Computed values

- CsTlTe₂ in I4/mcm: HSE computed band gap 0.93 eV
- orthorhombic bismuth titanate in Aea2: r2SCAN+SOC valence spin splitting 9 meV, conduction spin splitting 64 meV, conduction spin splitting coefficient α 0.64 eV Å
- WPt₂Au in P4/mmm: r²SCAN states at the Fermi level per eV per atom of its element (W 5d) 0.75, states at the Fermi level per eV per atom of its element (Pt 5d) 0.37, states at the Fermi level per eV per atom of its element (Au 5d) 0.15
- Sc8Ru2Zn in Imm2: r²SCAN states at the Fermi level per eV per atom of its element (Sc 3d) 0.83, states at the Fermi level per eV per atom of its element (Ru 4d) 0.31, states at the Fermi level per eV per atom of its element (Zn 3d) 0.015
- CaPtTeO₆ in P312: HSE computed least direct gap 4.27 eV, computed band gap with spin-orbit coupling 4.03 eV, computed least direct gap with spin-orbit coupling 4.12 eV
- CsCl-type strontium telluride in Pm3̄m: r2SCAN+rVV10 mean Bader basin volume (Sr) 20.7 Å³, mean Bader basin volume (Te) 45.8 Å³
- HfMnIrAl in I4̄m2: r²SCAN formation energy -0.72 eV per atom
- Ti₅Ni₄Zn in P4/mmm: r²SCAN formation energy -0.31 eV per atom
- Ba₃MgPt₂O₉ in P3̄m1: r²SCAN mean Bader charge (Ba) 1.59 e, mean Bader charge (Mg) 1.78 e, mean Bader charge (Pt) 1.79 e, mean Bader charge (O) -1.13 e
- CeCrPO in P4/nmm: r²SCAN states at the Fermi level per eV per atom of its element (Ce 5d) 0.11, states at the Fermi level per eV per atom of its element (Ce 4f) 1.93, states at the Fermi level per eV per atom of its element (Cr 3d) 0.61, states at the Fermi level per eV per atom of its element (P 3p) 0.18, states at the Fermi level per eV per atom of its element (O 2p) 0.028
- Y2Au4ZnIn in P4/mmm: r²SCAN absorption of a small sphere in water (400 to 700 nm) 31 μm²/μm³, absorption of a small sphere in water (700 to 1350 nm) 3.2 μm²/μm³
- Cu(SO4)2 in C2/m: HSE computed least direct gap 0.70 eV
- Y₃GaN in Cmcm: r²SCAN quadrupole coupling size (N) 0.120 MHz, highest NQR line (N) 0.118 MHz
- Cs2Zn3ScF12 in R-3m: r²SCAN interband ε2 (3 eV) 0.10, interband ε2 (5 eV) 0.02
- Sc4Ru2PdGa in R-3m: r²SCAN mean interband ε2 from 800 to 2500 nm 47
- BaNiTiS₃ in Cmcm: r²SCAN resistivity times mean free path along worst axis 691 ×10⁻¹⁶ Ω m², spin polarisation of current 24 %
- Y₃Ni₂Ir₇ in R3̄m: r²SCAN elastic constant (C11) 349 GPa, elastic constant (C12) 182 GPa, elastic constant (C13) 138 GPa, elastic constant (C33) 358 GPa, elastic constant (C44) 67.4 GPa, elastic constant (C14) 20.5 GPa
- Ba₄SrMn₂O₉ in P321: r2SCAN+U bulk modulus 94 GPa
- Nb6WPt in I4/mmm: r²SCAN states at the Fermi level per eV per atom of its element (Nb 4d) 0.65, states at the Fermi level per eV per atom of its element (W 5d) 0.61, states at the Fermi level per eV per atom of its element (Pt 5d) 0.54
- RbTaBr₆ in F4̄3m: r2SCAN+rVV10 electron density of states mass 5.6 m_e, effective density of conduction states at 300 K 3.4e+20 per cm³, distance to the next conduction band 0.00 eV, hole mass 1.6 m_e, hole density of states mass 6.7 m_e, effective density of valence states at 300 K 4.4e+20 per cm³
- Tl₂VBr₄ in Pbam: r2SCAN+U+rVV10 energy above hull 28 meV/atom, density 6.12 g/cm³, formation energy with spin-orbit coupling -0.993 eV/atom
- LaYbS3 in Pnma: r²SCAN net magnetic moment 0.00 μB per atom
- Ba12Pt5Ag in C2/m: r2SCAN+rVV10 mean Bader basin volume (Ba) 46.0 Å³, mean Bader basin volume (Pt) 43.7 Å³, mean Bader basin volume (Ag) 47.7 Å³
- Hf₂TiNiIr₂Al₃ in Amm2: r²SCAN states at the Fermi level per eV per atom of its element (Hf 5d) 0.23, states at the Fermi level per eV per atom of its element (Ti 3d) 0.30, states at the Fermi level per eV per atom of its element (Ni 3d) 0.19, states at the Fermi level per eV per atom of its element (Ir 5d) 0.12, states at the Fermi level per eV per atom of its element (Al 3p) 0.15
- Mg₅TiPd₆ in Cmmm: r²SCAN formation energy -0.69 eV per atom
- CaYPt in Pnma: r²SCAN permittivity at 633 nm (ε1) -5.7, permittivity at 633 nm (ε2) 13
- Tb₂RuGe₂ in C2/m: r²SCAN resistivity times mean free path along worst axis 44.5 ×10⁻¹⁶ Ω m²
- Pt₃ZnB in R3̄m: r²SCAN shear modulus 66.6 GPa, Young's modulus 178 GPa, Poisson ratio 0.34, density 15.4 g/cm³, hydrostatic bulk modulus 184 GPa, universal anisotropy index 0.61
- Au₄Ga₄Sn₃ in Immm: r²SCAN volume 20.3 Å³ per atom
- Ba2PtNpO6 in C2/m: r2SCAN shifted to the HSE06 gap computed onset above band gap 0.50 eV, onset of direct absorption at 10 per μm 2.73 eV, direct absorption at 589 nm 0.00 per μm, efficiency of an ideal solar cell 0.5 μm thick by direct absorption 9.9 %
- SrYAu in P4/nmm: r²SCAN field gradient Vzz (Sr) -3.15 ×10²¹ V/m², field gradient's asymmetry (Sr) 0.00, quadrupole coupling size (Sr) 23.3 MHz, highest NQR line (Sr) 3.88 MHz, field gradient Vzz (Y) 2.35 ×10²¹ V/m², field gradient's asymmetry (Y) 0.00
- Ti5Ir6In in Cmmm: r²SCAN colour CIELAB (L*) 79, colour CIELAB (a*) -1, colour CIELAB (b*) -1, colour CIELAB (C*) 2